[r2SCAN] SnC2O6 in C2 (remark: doubtful: it includes the strain energy of another functional's geometry): formation energy per atom = -1.17 eV atom⁻¹
[PBEsol] BaSc2HfO6 in P4/mmm, fixed BaAl2HfO6 cell: electron band mass = 0.47 mₑ
[PBEsol] Pb3C2Ge in P3m1, under 3 GPa: average volume per atom = 20.9 A^3/atom
[PBE] face-centered cubic molybdenum: density = 9.957 g/cm3, nearest-neighbor distance averaged over all atoms = 2.829 Å, cell length a = 4.000 Å, mean bond length between the Mo site and its 12 nearest neighbours = 2.829 Å [experiment: Mo (bc cubic, Im-3m): density = 10.2 g/cm³ (293 K)]